Compound & Symmetry & Functional & Result \\
\hline
CaAl2ThO6 & P21/m, monoclinic & DFT-r2SCAN & self-trapping energy EST of a hole 0.43 eV; position of the hole polaron level relative to the valence band edge 1.48 eV \\
Si2O3S & Ima2, orthorhombic & r²SCAN+rVV10 & self-trapping energy EST of a hole 0.77 eV; position of the hole polaron level relative to the valence band edge 1.67 eV \\
KTeF5 & P4/nmm & r²SCAN+rVV10 & self-trapping energy EST of a hole 1.40 eV; position of the hole polaron level relative to the valence band edge 4.31 eV \\
Cs2BiF5 & P-1, triclinic & DFT-r2SCAN & self-trapping energy EST of a hole 1.79 eV; position of the hole polaron level relative to the valence band edge 3.71 eV \\
SrGeCl4 & P21, monoclinic & DFT-r2SCAN & self-trapping energy EST of a hole 0.92 eV; position of the hole polaron level relative to the valence band edge 2.25 eV \\
Rb3MoO4(OH) & Cc, monoclinic & DFT-r2SCAN & self-trapping energy EST of a hole 0.88 eV; position of the hole polaron level relative to the valence band edge 1.97 eV \\
reidite (zirconium silicate) & I41/a, tetragonal & DFT-r2SCAN & self-trapping energy EST of a hole 0.44 eV; position of the hole polaron level relative to the valence band edge 1.43 eV \\
laurionite-type strontium hydroxide iodide & - & r²SCAN+rVV10 & self-trapping energy EST of a hole 0.55 eV; position of the hole polaron level relative to the valence band edge 1.60 eV \\
X2-scandium oxyorthosilicate & - & DFT-r2SCAN & self-trapping energy EST of a hole 0.93 eV; position of the hole polaron level relative to the valence band edge 2.34 eV \\
orthorhombic YF3 & Pnma & DFT-r2SCAN & self-trapping energy EST of a hole 1.56 eV; position of the hole polaron level relative to the valence band edge 4.21 eV \\
rhombohedral lanthanum oxyfluoride & - & DFT-r2SCAN & self-trapping energy EST of a hole 0.62 eV; position of the hole polaron level relative to the valence band edge 2.08 eV; activation energy for hole hopping 0.15 eV \\
cubic double perovskite Sr2AlSbO6 & - & DFT-r2SCAN & self-trapping energy EST of a hole 0.24 eV; position of the hole polaron level relative to the valence band edge 1.16 eV \\